Calculations on an ordered monolayer of the phosphonic acid C6H7O3P (R-PO(OH)2 → RPO3* + H2, R = phenyl) on clean Al(111) (1-molecule cell, 3.63 molecules/nm²) with optB88-vdW on rev-vdW-DF2 geometries (remark: not checked against measurements; a thicker slab binds a little more weakly) yield a ΔE$_{rxn}$ per molecule (vs uncoated surface + gas, negative if favourable) of -3.85 eV.

Calculations on N on Si's site next to S on Si's site in diamond cubic Si (Fd-3m) (charge 0, spin 1/2, about C3v symmetry, nucleus: Si with 1 N at 1.83 Å and 3 Si at 2.36 to 2.42 Å, 4.58 Å from the atom with the most spin, mean of 3 alike) with r²SCAN on HSE06 geometries (remark: the cell is far too small for this state; sensitive to the k-mesh; rough, as it's sensitive to the k-mesh; the isotropic part lacks core polarization) yield a ²⁹Si isotropic hyperfine coupling constant of -7.12 MHz and a ²⁹Si anisotropic HFCC A$_{aniso}$ (A∥ = A$_{iso}$ + 2A_aniso) of -1.24 MHz.

With rev-vdW-DF2, we obtain for the reaction 21/5 CuAl(s) + [CuI]3(g) → 4/5 Cu9Al4(s) + AlI3(s) (remark: this method missed its lab check, putting depositions too far uphill) a reaction energy from total electronic energies of -3.82 eV, a ΔG$_{rxn}$ (200 °C, each gas at 1 bar) of -2.83 eV, a ΔG$_{rxn}$ (300 °C, each gas at 1 bar) of -2.64 eV and a ΔG$_{rxn}$ (400 °C, each gas at 1 bar) of -2.46 eV.

With PBEsol on r²SCAN geometries, we obtain for Fe diffusion via vacancies in cubic RuTi (Pm-3m) (substituting for Ti, as a complex with a vacant Ti site) (remark: not checked against measurements; an upper bound; activation energies built on it missed their lab check) a migration barrier in all three dimensions of 2.64 eV and a peak energy of the highest impurity–vacancy exchange step, measured from the most strongly bound impurity–vacancy pair of 2.45 eV.

With RPBE on rescaled rev-vdW-DF2 geometries, we obtain for Cu in place of one Si atom in the top plane of the Si/Ti-terminated Ti5Si3(0001) surface (remark: the same calculation in rev-vdW-DF2 missed its lab check on pure metals) an E$_{sub}$ (Cu replacing Si, solid Cu and Si as references) of 1.88 eV and a segregation energy E$_{seg}$ with respect to the same type of site at a depth of 5.1 Å (negative if this site is favoured) of -0.18 eV.

With r²SCAN on HSE06 geometries, we obtain for the H$_\text{i}$–H$_\text{i}$ center in α-quartz GeO$_2$ (P3$_1$21) (q = +1, S = 1/2, approximately C1 symmetry) (remark: this charge is never the stable one) a total spin population on the Ge atoms of 0.49 electrons, a total spin population on the H atoms of 0.02 electrons and a total spin population on the O atoms of 0.49 electrons.

With PBEsol at r²SCAN's lattice, we obtain for the O$_\text{As}$ defect in AlAs (charge -1, Cs symmetry, local vibrational mode: the 2nd highest of 8) a harmonic vibrational frequency (64-site supercell, single k-point) of 448 cm⁻¹.

Calculations on the reaction SiHCl3* → SiCl3* + H* on Si-terminated C54-TiSi2(111) precovered with 3.9 (Cp) per nm² (supercell area of 1.82 nm²) with optB88-vdW//rev-vdW-DF2 (remark: the same calculation in rev-vdW-DF2 missed its lab check on clean surfaces' barriers; the layer has a lower arrangement that the search missed; DFT didn't follow the whole path; the saddle is mainly another motion than the bond's breaking; the clean surface's cell may differ in width; the clean surface's value is doubtful; it binds differently on the clean surface) yield a TS energy shift, covered minus clean surface, gas-referenced of 1.58 eV.